ScHf4TaGe4 in P4/m was studied in Meep, on r2SCAN, where its photomask dense-line image contrast equals 94.5 % and its mask's best-focus shift between two pitches equals 5.3 nm.
Within Meep, on r2SCAN, SnAs in Pm-3m is found to have a photomask dense-line image contrast of 92.4 % and a mask's best-focus shift between two pitches of 16.5 nm.
Hf5O2N5 in C2/m was studied in Meep, on r2SCAN, where its photomask dense-line image contrast equals 99.8 % and its mask's best-focus shift between two pitches equals 12.0 nm.
Within Meep, on r2SCAN+rVV10, In4Se in I4/m is found to have a photomask dense-line image contrast of 94.1 % and a mask's best-focus shift between two pitches of 18.8 nm.